Calculated properties

We ran r2SCAN (on a learned potential's structures, which DFT didn't relax again where its forces were small, with any size correction from that potential's own relaxations) on F6MgNi2 [P-31m, trigonal] and found that its migration barrier for F by vacancies in all three directions is 1.028 eV.
When tetragonal YLF is calculated with r2SCAN (on a learned potential's structures, which DFT didn't relax again where its forces were small, with any size correction from that potential's own relaxations), the migration barrier for F by vacancies in all three directions is 0.489 eV.